Task: estimate the HSE06 result for CaF2-type cobalt disilicide.
Answer: density of electronic states g(E) within roughly 0.2 eV on either side of the Fermi level 0.257 states/eV per atom and average Fermi velocity 9.863 10⁵ m/s

Task: estimate the rVV10 result for ScTlTe₃ (space group Cmc2₁).
Answer: volume 34.1 A^3/atom

Q: What does HSE06 give for TlNbOBr₄ (space group C2) (under 1 GPa pressure)?
A: The calculated energy gap is 1.66 eV.

Task: estimate the PBEsol result for TiNiSi (space group F-43m).
Answer: elastic tensor component C44 108.8 GPa, VRH Poisson's ratio 0.254, isotropic aggregate VP 7.554 km s⁻¹, aggregate shear-wave velocity VS 4.336 km s⁻¹ and θD^el 595.0 K

Task: estimate the PET-MAD-S 1.6 (machine-learned potential) result for CaAg₂S₂ (space group P3̄m1).
Answer: elastic tensor component C44 23.12 GPa, VRH Poisson's ratio 0.342, isotropic aggregate VP 4.209 km s⁻¹, aggregate shear-wave velocity VS 2.063 km s⁻¹ and θD^el 250.6 K

Q: What does GAM give for zirconium germanate (space group Cmmm) ((001)-plane biaxial strain: -3%)?
A: The elastic strain energy is 22.80 meV/atom and the average in-plane stress (tensile positive) is -10.48 GPa.

Q: What does HSE06 give for SrAl4S7 (space group C2/c) (+2% uniaxial strain along [010])?
A: The calculated energy gap is 3.80 eV.

Q: What does PBEsol give for LiCu₂VSe₃S (space group Cm)?
A: The highest Γ-point phonon frequency of the simulation cell is 451.7 1/cm, the mixing energy relative to LiCu₂VSe₄ and LiCu₂VS₄ in the P4̄2m structure is -2.086 meV/atom, the shear modulus (VRH average) is 11.60 GPa, the isotropic Young's modulus in the Voigt–Reuss–Hill (VRH) scheme is 30.19 GPa, the VRH Poisson's ratio is 0.301 and the isotropic aggregate VP is 3.114 km s⁻¹.